DFT results

PBE0-1/3 predicts that orthorhombic Rb2Na2Mg3ZnAs4 (Fmm2) (remark: doubtful: it includes the strain energy of another functional's geometry) has a mixing enthalpy with respect to P4mm RbNaMg2As2 and P4mm RbNaZn2As2 of -1.742 meV/atom. BLYP gives orthorhombic Rb2Na2MgZn3As4 (Fmm2) a mixing enthalpy with respect to P4mm RbNaMg2As2 and P4mm RbNaZn2As2 of -6.860 meV/atom.